{"formula": "Fm-3m Pd(100) on Fm-3m MgO(100)", "xc": "r²SCAN+rVV10 with HSE06 band edges", "remark": "this method failed a lab check: a barrier's change between two metals on one substrate", "electron barrier height [eV]": 3.92, "hole barrier height [eV]": 2.78}
{"formula": "TiS2/1L arsenene junction", "xc": "r²SCAN+rVV10 with HSE06 band edges", "remark": "this method failed a lab check: a barrier's change between two contacts, against spectra", "electron barrier height [eV]": 1.964, "hole barrier height [eV]": 0.141}
{"formula": "Li(110)/Ti-terminated Ti2AlC(0001) interface", "xc": "r²SCAN+rVV10", "ideal work of separation (W_sep) [J m-2]": 2.05, "work of adhesion (limited to the metal's work of cohesion) [J m-2]": 1.10, "Young–Dupré contact angle [deg]": 0, "equilibrium interface separation deq [Å]": 2.61}
{"formula": "R-3m B(11-20)/Fm-3m HfO2(110) interface", "xc": "r²SCAN+rVV10", "separation work [J m-2]": 3.09, "smallest cross-interface atomic separation [Å]": 1.43, "interfacial dipole energy [eV]": 1.02}
{"formula": "1L-WSeTe/1L-W0.5Mo0.5Te2", "xc": "r²SCAN+rVV10 with HSE06 band edges", "remark": "this method failed a lab check: barrier for holes", "ΔEv (W0.5Mo0.5Te2 relative to WSeTe) [eV]": -0.218}
{"formula": "PtSn4 on SiGe(001)", "xc": "r²SCAN with HSE06 band edges", "remark": "this method failed its lab check", "electron barrier height [eV]": 0.91, "hole barrier height [eV]": 0.13}
{"formula": "I4/mmm Pt2Si(101)/Fm-3m HfO2(111) interface", "xc": "r²SCAN+rVV10", "remark": "this method failed a lab check: work of separation", "separation work [J m-2]": 0.72}
{"formula": "a-B2Ca2O5/4H-SiC stack", "xc": "dielectric-dependent PBE0", "remark": "a learned potential made the glass", "theoretical forbidden gap width of the dielectric [eV]": 7.248}
{"formula": "K(110) on V2C(111) (ζ-Fe2N structure)", "xc": "r²SCAN+rVV10", "ideal work of separation (W_sep) [J m-2]": 1.01, "work of adhesion (limited to the metal's work of cohesion) [J m-2]": 0.26, "Young–Dupré contact angle [deg]": 0, "equilibrium interface separation deq [Å]": 1.98}
{"formula": "Si0.21875Ge0.78125/Si0.375Ge0.625 on Si(001)", "xc": "HSE06 + SOC", "ΔEc (Si0.375Ge0.625 relative to Si0.21875Ge0.78125) [eV]": -0.061, "ΔEv (Si0.21875Ge0.78125 relative to Si0.375Ge0.625) [eV]": 0.164, "theoretical Eg(Si0.21875Ge0.78125) [eV]": 0.590, "theoretical Eg(Si0.375Ge0.625) [eV]": 0.693}
{"formula": "P63/mmc Hf(10-11) on P31c Si3N4(10-10)", "xc": "r²SCAN+rVV10 with HSE06 band edges", "remark": "this method failed a lab check: a barrier's change between two metals on one substrate", "electron barrier height [eV]": 3.75, "hole barrier height [eV]": 2.39}
{"formula": "Fm-3m ZrO2(110) covered by P2/c NiWO4(120)", "xc": "r²SCAN+rVV10 with HSE06 band edges", "ΔEv (NiWO4 relative to ZrO2) [eV]": 0.18, "ΔEc (NiWO4 relative to ZrO2) [eV]": -0.93}